DFT results

DFT (PBEsol) run on V5Pt in Cmmm finished: lowest optical phonon at the zone centre (negative if imaginary) = 136.8 cm⁻¹
DFT (PBEsol) run on Ti4InN2S in P-6m2 finished: lowest optical phonon at the zone centre (negative if imaginary) = 81.01 cm⁻¹, resistivity from phonons at 300 K (in the basal plane) = 22.44 μΩ cm, resistivity from phonons at 300 K (along c) = 42.92 μΩ cm, electron-phonon coupling constant λ = 0.346, electrons' mean free path at 300 K = 5.959 nm
DFT (PBEsol) run on Pd5Sn in C2/m, +3% biaxial strain in the (010) plane finished: lowest optical phonon at the zone centre (negative if imaginary) = 106.2 cm⁻¹
r2SCAN meta-GGA run on In2GaN3 in P-3m1, at 10 GPa finished: lowest optical phonon at the zone centre (negative if imaginary) = 121.3 cm⁻¹, mean lattice thermal conductivity at 300 K = 9.881 W/(m K), lattice thermal conductivity across the c axis at 300 K = 9.299 W/(m K), lattice thermal conductivity along the c axis at 300 K = 11.04 W/(m K), mean lattice thermal conductivity at 300 K with a single isotope of each element = 9.908 W/(m K)
DFT (PBEsol) run on Ir7Cu in Fm-3m finished: lowest optical phonon at the zone centre (negative if imaginary) = 74.60 cm⁻¹, electron-phonon coupling constant λ = 0.621, electrons' mean free path at 300 K = 3.998 nm
DFT (PBEsol) run on Fr5CuO2Po in P4/mmm, +0.5% uniaxial strain along [110] finished: lowest optical phonon at the zone centre (negative if imaginary) = 25.52 cm⁻¹
DFT (PBEsol) run on YMoC2 in P63/mmc finished: lowest optical phonon at the zone centre (negative if imaginary) = 131.1 cm⁻¹
r2SCAN meta-GGA run on In3N2P in I-4m2 finished: lowest optical phonon at the zone centre (negative if imaginary) = 74.57 cm⁻¹